carbon (space group Fd3̄m), complex of an Al substitutional and a N substitutional, charge +1, spin 1/2, about Cs symmetry, nucleus: C with 4 C at 1.52 to 1.55 Å, 2.36 Å from the atom with the most spin, mean of 2 alike, the higher in isotropic coupling's size of 2 such | r2SCAN on HSE06 geometries (remark: probably depends on the cell's size; in a test radical the isotropic part was over 25% off the all-electron value) | ¹³C isotropic hyperfine parameter a_iso: 7.98 MHz | ¹³C anisotropic hyperfine parameter b (A∥ = a + 2b): 3.11 MHz
4H-carborundum, complex of Si-site Be and Si-site vanadium, 4H polytype, charge 0, spin 1/2, on the hexagonal site of Si and the quasi-cubic site of Si, about C1 symmetry, nucleus: C with 1 Be at 1.82 Å and 3 Si at 1.85 to 1.87 Å, 3.19 Å from the atom with the most spin | HSE06 | ¹³C isotropic hyperfine parameter a_iso: 15.4 MHz | ¹³C anisotropic hyperfine parameter b (A∥ = a + 2b): 8.02 MHz | spin-up minus spin-down electron count in the atom's Voronoi cell: 0.073 electrons | atomic s spin population ρs (PAW sphere): 0.004 electrons | p-projected spin magnetization within the atom's PAW sphere: 0.044 electrons